Calculated properties

crystal	system	functional	remark	initial-state Zn 1s binding-energy shift (relative to its element's mean in the defect-free film) [eV]	initial-state Zn 1s binding-energy shift (relative to the same atom without the defect) [eV]
amorphous InGaZnO4	Zn atom (bonded to 4 O; 2.74 Å from the defect) at an O vacancy holding one H (charge -1; as H on metal; the missing O was bonded to 2 In and 2 Zn; nearest metals In at 2.0 Å, Zn at 2.0 Å, In at 2.5 Å, Zn at 2.8 Å and Ga at 3.6 Å)	r2SCAN	not checked against measurements; a learned potential made the glass; it may ionize in a larger cell; metals trap two of the electrons, and in HSE06 such forms are almost never as stable as charge +1; without the cell's charged background, about 0.2 eV higher per unit of positive charge; with the core hole its sign may differ	0.37	0.65